Calculated properties

1. CuMoNbTi (Pmmm), SL with (m, n) = (1, 1): DFT (PBEsol) mean density of states in a window of roughly ±0.4 eV centred on EF 0.861 states/eV per atom
2. Al3CuSc2 (P3m1): DFT-LDA mean density of states in a window of roughly ±0.4 eV centred on EF 0.603 states/eV per atom
3. ZrHfTeSe (Pm), SL with (m, n) = (2, 2): MS-PBEl mean density of states in a window of roughly ±0.4 eV centred on EF 0.386 states/eV per atom
4. PtNiCo2La2 (Pmma), SL with (m, n) = (1, 1): DFT (r2SCAN) mean density of states in a window of roughly ±0.4 eV centred on EF 0.794 states/eV per atom, spin polarization around the Fermi energy -23.73 %, maximum local spin moment 1.425 μB
5. Bi2Sn2Te3Se3 (P-1), SL with (m, n) = (2, 2): rSCAN mean density of states in a window of roughly ±0.4 eV centred on EF 0.360 states/eV per atom
6. RhTa (Pmma): DFT (r2SCAN) mean density of states in a window of roughly ±0.4 eV centred on EF 0.842 states/eV per atom
7. Hf2ZrScNb4 (Cmm2), 2 + 2 superlattice: hybrid DFT (HSE06) mean density of states in a window of roughly ±0.4 eV centred on EF 1.100 states/eV per atom
8. MoNiAs2 (P6_3/mmc): rSCAN mean density of states in a window of roughly ±0.4 eV centred on EF 0.397 states/eV per atom
9. PtPdYb2Sb2 (P-4m2), SL with (m, n) = (1, 1): LAK mean density of states in a window of roughly ±0.4 eV centred on EF 0.624 states/eV per atom
10. CuNiLaSi2 (P4/nmm): LAK mean density of states in a window of roughly ±0.4 eV centred on EF 0.373 states/eV per atom
11. AlZr3B (Pm-3m): DFT (PBEsol) mean density of states in a window of roughly ±0.4 eV centred on EF 0.563 states/eV per atom
12. Ir3Fe (Pm-3m): DFT (PBEsol) (remark: not the ground state; doubtful) mean density of states in a window of roughly ±0.4 eV centred on EF 1.155 states/eV per atom
13. SnAg2AsP (P2/c), SL with (m, n) = (2, 2): DFT (PBEsol) (remark: doubtful: the k-mesh, or the interpolation on it, may be too coarse) mean density of states in a window of roughly ±0.4 eV centred on EF 0.392 states/eV per atom
14. Sn2Ti4CP (P-3m1), SL with (m, n) = (1, 1): DFT (PBEsol) mean density of states in a window of roughly ±0.4 eV centred on EF 0.575 states/eV per atom
15. MoGd2O2 (I4/mmm): rMS-RPBEl mean density of states in a window of roughly ±0.4 eV centred on EF 0.436 states/eV per atom, spin polarization around the Fermi energy -48.16 %, maximum local spin moment 6.847 μB
16. Ag3Cu3Ba4 (P2/m), SL with (m, n) = (1, 1): TM mean density of states in a window of roughly ±0.4 eV centred on EF 0.564 states/eV per atom
17. NiAu2Zn (P4/mmm): rSCAN mean density of states in a window of roughly ±0.4 eV centred on EF 0.375 states/eV per atom
18. PdSr3Ba2 (Immm): LDA (VWN) mean density of states in a window of roughly ±0.4 eV centred on EF 1.061 states/eV per atom
19. Ni6PtPd (P-6m2), SL with (m, n) = (1, 1): TASK mean density of states in a window of roughly ±0.4 eV centred on EF 1.449 states/eV per atom, spin polarization around the Fermi energy -82.02 %, maximum local spin moment 0.877 μB
20. HfTiNb4 (Amm2), 1 + 1 superlattice: hybrid DFT (HSE06) mean density of states in a window of roughly ±0.4 eV centred on EF 1.079 states/eV per atom
21. Ir3Co3Ti2 (R-3m), SL with (m, n) = (1, 1): r2SCAN+rVV10 (remark: doubtful: a missing or small moment may come from starting with too little spin, or none) mean density of states in a window of roughly ±0.4 eV centred on EF 0.972 states/eV per atom
22. AlB2-type MgB2 (P6/mmm): r2SCAN+rVV10 mean density of states in a window of roughly ±0.4 eV centred on EF 0.214 states/eV per atom
23. Ba2MgCu3Sb4 (P-4m2): hybrid DFT (HSE06) mean density of states in a window of roughly ±0.4 eV centred on EF 0.102 states/eV per atom
24. InAgAu4 (Cmmm): DFT (PBEsol) mean density of states in a window of roughly ±0.4 eV centred on EF 0.281 states/eV per atom